Sn2CGe (P3m1) / PET-OMat-S (machine-learned potential) / formation energy from the elements 0.63 eV per atom
wolframite-type ScTaO4 / PBEsol / average volume per atom 11.5 Å³/atom
tetragonal perovskite SrRuO3 (#140) / PBE / unit cell dimension a 5.559 angstrom / cell parameter along the c axis 8.046 angstrom / mass density 6.322 g/cc / mean distance to the closest neighbouring atom 2.116 angstrom / minimum nearest-neighbour distance for Ru 2.000 angstrom [experiment: SrRuO3 (orthorhombic perovskite, Pnma): density = 6518 kg/m³]
rhombohedral ordered In0.25Ga0.5Al0.25Sb (#160), uniaxially strained by +3% along [0001], zero transverse strain / r2SCAN / E(ε) − E(0) 8.527 meV atom⁻¹ / uniaxial stress (tension positive) 2.897 GPa
monoclinic MnCoSb2As2 (#6), sheared by +5.4% between the [010] and [001] axes / MACE-MPA-0 (machine-learned potential) / E(ε) − E(0) 8.253 meV atom⁻¹ / shear component of the stress tensor 2.647 GPa
tetragonal LaYAl2O6 (#123), sheared by +2.25% between the [110] and [001] axes / PBE / electron effective mass 0.52 m₀
cubic TaGe (#216) / r2SCAN+rVV10 / average volume per atom 24.5 Å³/atom
HfSn3S8 (R-3m), -1.5% uniaxial strain along [1-100], other dimensions held / PBE / directional harmonic mean hole mass ⟨1/mh*⟩⁻¹ 0.938 m₀ / E(ε) − E(0) 1.399 meV atom⁻¹ / uniaxial stress (tension positive) -1.151 GPa